Calculated properties

| Crystal | Symmetry | Theory | Result |
|---|---|---|---|
| Ga₂LaGe₂ | #139 | r²SCAN | unscreened plasma energy of the conduction electrons 6.37 eV; smallest principal Drude plasma energy ħω_p 2.61 eV; lowest plasmon energy 14.12 eV; localized surface plasmon resonance quality factor −ε_1/ε_2 at 633 nm 0.28; percentage of solar radiation absorbed by an opaque slab 32 %; T_vis of a 10 nm film 15 % |
| C₁₆H₁₄N₄NiO₆S₄ | #2 | r2SCAN+rVV10 shifted to the HSE06 gap | n(0) 1.96; high-frequency dielectric constant 3.85; RI at 589 nm 2.13; Δn (long-wavelength limit) 0.657; 589 nm birefringence 0.911; direct optical absorption onset E_onset at 1 μm⁻¹ 2.42 eV |
| Cr₃Sr₈N₈ | #12 | r²SCAN | elastic modulus c44 33.8 GPa; elastic modulus c55 31.2 GPa; elastic modulus c66 34.1 GPa; elastic modulus c15 7.3 GPa; elastic modulus c25 -1.2 GPa; elastic modulus c35 5.7 GPa |
| Zn₄AgLa₂Si₃ | #115 | r²SCAN | Zn 3d electron count per atom (filled states) 9.9; zinc 3d band centre (filled states only, Fermi level at zero) -7.96 eV; Si 3p electron count per atom (filled states) 3.6; silicon 3p band centre (filled states only, Fermi level at zero) -3.23 eV |
| Al₅Co₂Hf | #139 | r²SCAN | elastic modulus c11 259 GPa; elastic modulus c12 67.6 GPa; elastic modulus c13 88.2 GPa; elastic modulus c33 225 GPa; elastic modulus c44 111 GPa; elastic modulus c66 124 GPa |
| Pt₃TlO₄ | #225 | r²SCAN | O 2p electron count per atom (filled states) 4.9; occupied O 2p band center relative to the valence band maximum -5.15 eV |
| In₂GeSe₄ | #12 | HSE | calculated band-gap energy 0.55 eV |
| Al₅La₄Br₂ | #65 | r²SCAN | reflectance at 450 nm 39 %; reflectance at 550 nm 46 %; reflectance at 633 nm 43 %; reflectance at 650 nm 44 % |